Computed values

| formula | space group | method | exfoliation energy [meV/Å²] |
|---|---|---|---|
| InSeBr | P3m1 | r²SCAN+rVV10 | 15.3 |
| HgPSSe2 | P-1 | rev-vdW-DF2 | 16.3 |
| cesium oxide | P-3m1 | r²SCAN+rVV10 | 11.3 |
| Ge7Sb2Se10 | Cm | r²SCAN+rVV10 | 19.9 |
| RhTe3 | C2/m | DFT (LDA) | 24.1 |
| Ta2Te6Ti | P-31m | r²SCAN+rVV10 | 23.6 |